Crystal  Symmetry  Case  Functional  Calculated band-gap energy [eV]
WIr₃Co₂  C2/m  -2.25% [001] uniaxial strain  GGA-PBEsol  0.0